{"compound": "Ba2NH", "space_group": "P-3m1, no. 164", "method": "r²SCANh", "calculated bandgap energy [eV]": 2.40}
{"compound": "PaPtP", "space_group": "P63/mmc", "method": "r2SCAN meta-GGA", "net spin moment [Bohr magnetons per atom]": 0.00}
{"compound": "InRbP2Se6", "space_group": "P312, no. 149", "method": "HSE06 hybrid DFT", "net spin moment [Bohr magnetons per atom]": 0.00}
{"compound": "Ti2Li3O5", "space_group": "C2/m, no. 12", "system": "wavelength: 633, thickness: 200", "method": "DFT (PBEsol)", "minimum plasma energy over polarizations [eV]": 1.02, "spectral width of the transparent region above the lowest plasmon frequency [eV]": 1.10, "reflectance at 633 nm [%]": 14, "−ε1/ε2 at 633 nm": 0.00, "color coordinate L*": 41, "a* (redness/greenness)": 8}
{"compound": "B2 TlCl", "method": "r²SCAN+rVV10", "ρ_calc [g cm⁻³]": 7.29, "E_coh [eV/atom]": 3.05, "measured": "density = 7 g/cm³ (CsCl type (B2)), cohesive energy = 117.5 kcal/mol (298 K)"}
{"compound": "CdI2-type IrTe2", "method": "r2SCAN meta-GGA", "minimum eigenvalue of the electron-phonon resistivity tensor ρe-ph at 300 K [μΩ cm]": 37.63}
{"compound": "GaV3Ta2", "space_group": "Cmcm, no. 63", "method": "r²SCAN, from the Fermi surface", "average unscreened plasma frequency [eV]": 2.75}
{"compound": "NaSi2N3", "space_group": "Imm2", "method": "a calculation of effective masses (r²SCAN on HSE06's structure, without spin-orbit coupling)", "⟨mh*⟩ (r²SCAN) [m0]": 1.33, "electron DOS mass [m0]": 0.97, "effective electron mass mn* in the direction of lowest mass [m0]": 0.41, "maximum directional electron effective mass [m0]": 2.21, "splitting between the lowest and next conduction bands at the conduction band minimum [eV]": 0.24, "density of states effective mass of holes mdh [m0]": 2.92}
{"compound": "NbYO4", "space_group": "P2/c, no. 13", "method": "r2SCAN meta-GGA", "net spin moment [Bohr magnetons per atom]": 0.00}
{"compound": "Cu2BaSb2", "space_group": "I4/mmm, no. 139", "method": "r²SCAN, for the best-conducting or the mean polarisation", "remark": "above a zero of ε1 at 0.62 eV that is too damped to count", "lowest plasmon excitation energy (polarization-averaged or polarized along the best-conducting direction) [eV]": 12.49}
{"compound": "Cu4KAs2", "space_group": "R-3m, no. 166", "method": "DFT (PBEsol)", "smallest unscreened plasma frequency for any polarisation direction [eV]": 0.53, "ħω_p (largest principal component) [eV]": 4.96, "square root of the Fermi-surface average of v_F² [10⁵ m/s]": 6.08, "ρλ product [10⁻¹⁶ Ω m²]": 20.0, "resistivity times electron mean free path along the axis where the product is smallest [10⁻¹⁶ Ω m²]": 13.4, "resistivity times electron mean free path along the axis where the product is largest [10⁻¹⁶ Ω m²]": 769.8}
{"compound": "SnPb3SiS7", "space_group": "P63, no. 173", "system": "temperature: 300", "method": "r²SCAN+rVV10", "r2SCAN Boltzmann-transport lattice thermal conductivity κl along the best-conducting direction at 300 K [W/mK]": 0.97, "directionally averaged lattice thermal conductivity κl at 300 K for a monoisotopic composition (Peierls–Boltzmann equation, r2SCAN) [W/mK]": 0.64, "four-phonon contribution to the total scattering rate of heat-carrying phonons at 300 K (BTE, r2SCAN) [%]": 18, "cutoff MFP giving half of the total lattice thermal conductivity at 300 K by the BTE with the r2SCAN meta-GGA [nm]": 4.7, "r2SCAN-BTE κl ∥ a at 300 K [W/mK]": 0.46, "component of the lattice thermal conductivity tensor along b at 300 K (DFT-r2SCAN, BTE) [W/mK]": 0.46}
{"compound": "AuFeBa2O5", "space_group": "Pmmm, no. 47", "method": "r2SCAN meta-GGA", "E_form [eV/atom]": -1.94}
{"compound": "CuSe2Cl", "space_group": "P21/c, no. 14", "method": "r²SCAN+rVV10", "hole effective mass in the heaviest direction [m0]": 14.85, "splitting between the top two valence bands at the VBM [eV]": 0.07, "closest approach in energy of the next band to the lowest conduction band in the vicinity of the CBM [eV]": 0.23, "minimum VB1–VB2 splitting over states near the VBM [eV]": 0.00, "hole effective mass along the lightest in-plane direction [m0]": 1.00, "in-plane hole effective mass anisotropy (max/min)": 1.4}
{"compound": "imiterite (Ag2HgS2)", "space_group": "P21/c", "method": "r2SCAN meta-GGA", "E_compound − E_competing phases [meV/atom]": 12}
{"compound": "Tl6O2Se", "space_group": "P31m", "method": "r²SCAN+rVV10", "electron DOS mass [m0]": 0.36, "effective electron mass mn* in the direction of lowest mass [m0]": 0.31, "maximum directional electron effective mass [m0]": 0.53, "splitting between the lowest and next conduction bands at the conduction band minimum [eV]": 0.42, "density of states effective mass of holes mdh [m0]": 1.07, "smallest principal effective mass of holes [m0]": 0.34}
{"compound": "MoNbSeS2", "space_group": "P21/m, no. 11", "method": "r²SCAN, for the best-conducting or the mean polarisation", "remark": "above a zero of ε1 at 0.92 eV that is too damped to count", "lowest plasmon excitation energy (polarization-averaged or polarized along the best-conducting direction) [eV]": 22.58}
{"compound": "WZnMgN3", "space_group": "Cc, no. 9", "method": "r2SCAN meta-GGA", "remark": "the magnetic order is undecided", "highest magnetic moment on any atom [μ_B]": 0.14, "Js [T]": 0.07, "absolute spin polarisation at the Fermi level [%]": 50, "magnetic energy difference ΔE = E_other − EFM (lowest-energy other order) [meV per magnetic atom]": 0.5}
{"compound": "K2O2", "space_group": "Cmce, no. 64", "method": "HSE06 hybrid DFT", "calculated bandgap energy [eV]": 4.12}
{"compound": "NaLi3F4", "space_group": "R-3m", "method": "derived from r²SCAN and from harmonic phonons (PBEsol)", "CV per unit volume at 298 K from PBEsol harmonic phonons [MJ/(m³·K)]": 3.92}
{"compound": "ScSI", "space_group": "Pmmn, no. 59", "method": "r²SCAN+rVV10", "net spin moment [Bohr magnetons per atom]": 0.00}
{"compound": "KAgH3", "space_group": "Pm-3m", "method": "r2SCAN meta-GGA", "ρ_calc [g cm⁻³]": 4.20, "E_compound − E_competing phases [meV/atom]": 117, "E_coh [eV/atom]": 2.15, "total DOS at the Fermi energy [per eV per atom]": 0.12}
{"compound": "Tl2Pt", "space_group": "I4/mcm, no. 140", "method": "anisotropic Eliashberg theory in r²SCAN", "superconducting transition temperature from anisotropic Eliashberg theory with the r2SCAN functional [K]": 2.3, "measured": "superconducting temperature = 1.58 K (C16)"}
{"compound": "Be2CuBS4", "space_group": "I-4, no. 82", "system": "temperature: 600, bands: hse06, carriers: holes, doping: 19", "method": "AMSET (r²SCAN's bands fitted to HSE06's, with spin-orbit coupling)", "S (AMSET, p = 10¹⁹ cm⁻³, T = 600 K) [μV K⁻¹]": 437}